At the r²SCAN with HSE06 band edges level, a P interstitial defect in zinc-blende CdS (remark: a lower state may be missing; a charge may not be stable; such peaks were too low in GaN) shows a PL peak position for radiative electron capture by the +2 charge state of 0.49 eV. At the HSE06 on r²SCAN geometries level, an O atom (neighbours Ga at 1.83 Å (which has 3 O), Ga at 1.91 Å (4 O), In at 2.17 Å (5 O); 3.24 Å from the defect) at an O vacancy (charge +1; the missing O was bonded to 1 In and 1 Ga; nearest metals Ga at 1.9 Å, In at 1.9 Å, In at 3.2 Å, Zn at 3.5 Å and Zn at 3.9 Å) in InGaZnO4 in a low-density amorphous state at 4.75 g/cm³ (remark: not checked against measurements; a learned potential made the glass; this form is never the stable one in HSE06) shows an A_iso(¹⁷O) of -40.4 MHz, a principal ¹⁷O hyperfine coupling constant of smallest magnitude of -29.3 MHz, an intermediate-magnitude principal value of the ¹⁷O hyperfine tensor of -30.0 MHz and a principal ¹⁷O HFCC (largest in magnitude) of -62.1 MHz. At the DD-PBE0 on HSE06 geometries level, a vacancy–H defect pair (V_{N}–H_{i}) in 2H-AlN (charge +1, spin 1/2, about C1 symmetry, nucleus: N with 4 Al at 1.85 to 1.90 Å, 1.85 Å from the atom with the most spin, mean of 2 alike) (remark: this charge is never the stable one; the sign means little, as η is near 1) shows a ¹⁴N nuclear quadrupole coupling constant of 0.15 MHz. According to r²SCAN+rVV10, a vacuum-separated ZrO2 (101) slab containing 8 cation planes and constructed from the non-centrosymmetric orthorhombic structure (space group Pca2_1) (polar axis c, with 4 H2O taken up on each face per 37 Å² cell) (remark: this method missed its lab check; includes the effect of the field from its faces' net charge; it may have no barrier to the lower form; only metastable) has a reaction energy per H2O taken up by the bare film (negative if exothermic) of -1.423 eV. According to ωB97M-V without VV10//ωB97X-D3(BJ), gaseous GeClBr2 (name: dibromochlorogermyl radical) (remark: not checked against measurements) has a mean static electronic polarizability ⟨α⟩ of 13.7 Å3. According to RPBE, an Y-on-Ni substitution in fluorite-type NiSi2 (remark: not checked against measurements) has an algebraically smallest eigenvalue of Pij, the elastic dipole tensor (positive if the crystal expands) of 3.7 eV, an intermediate principal elastic dipole component (sign convention: positive = expansive) of 28.3 eV and a largest eigenvalue of the defect force-dipole tensor (positive when the defect expands the lattice) of 28.3 eV. At the rev-vdW-DF2 level, C2H5 ligand loss (Al(Me-amd)(C2H5)* → Al(Me-amd)* + C2H5*) on Al3Sc(111) with mixed Al/Sc termination (Me-amd: N,N'-dimethylacetamidinate) (remark: this method missed its lab check) shows an activation energy from the adsorbed reactant of 1.11 eV. At the r²SCAN+rVV10 level, the reaction O-SiH2(NHtBu)* + H → O-SiH2* + tBuNH2 (ligand's removal by a hydrogen atom; following O-H* + SiH2(NHtBu)2 → O-SiH2(NHtBu)* + tBuNH2; the grafted Si is bonded to one O of the surface) on α-cristobalite SiO2(101) with 4.9 single silanols per nm² (1.63 nm² cell) (remark: the saddle covers only part of the step) shows a ZPE correction to the activation barrier, relative to the adsorbed state of 0.09 eV and a zero-point vibrational energy (ZPVE) correction to the TS energy, relative to the separated reactants of 0.12 eV.